Compound & Space group & Theory & Formation energy [eV/atom] \\
\hline
Mg$_3$Y$_2$Cu intermetallic & No. 194 & SevenNet-0 (machine-learned potential) & -0.10 \\
RuRh$_4$Al$_5$ intermetallic & No. 123 & PBEsol & -1.02 \\